Simulation summary

a supported Zn_2 cluster on bare α-Al<sub>2</sub>O<sub>3</sub>(0001) (minimum-energy configuration found, non-reacted with the surface) was studied in PBEsol (remark: the same calculation in r2SCAN+rVV10 missed its lab check; a much lower form may have been missed), where its energy gain per atom on clustering of isolated adatoms (positive if clustering is favorable) equals 0.22 eV, its detachment energy of one atom to an isolated adatom equals 0.45 eV, its energy per metal atom referenced to the bulk phase of the metal equals 1.07 eV and its binding energy per atom relative to free atoms (positive = bound) equals 0.51 eV.